We ran r²SCAN on Mg2Ni9P3 [C2/c, monoclinic] and found that its heat of formation is -0.47 eV atom⁻¹.
When Mg2InNpO6 [R3, rhombohedral] is calculated with r²SCAN, the heat of formation is -2.75 eV atom⁻¹.
We ran r²SCAN on Sr2Ru3B5 [C2, monoclinic] and found that its heat of formation is -0.41 eV atom⁻¹.
We ran r²SCAN on CrAlSi [Cm, monoclinic] and found that its heat of formation is -0.15 eV atom⁻¹.
When YRuIr [Imma, orthorhombic] is calculated with r²SCAN, the heat of formation is -0.60 eV atom⁻¹.
We ran r²SCAN on Sc2FeAl [P4/mmm, tetragonal] and found that its heat of formation is -0.24 eV atom⁻¹.
When La3Cu9Ga2 [Immm] is calculated with r²SCAN, the heat of formation is -0.22 eV atom⁻¹.
When Na4Be2SnSi6O18·2H2O [C2/c, monoclinic] is calculated with r²SCAN, the heat of formation is -2.49 eV atom⁻¹.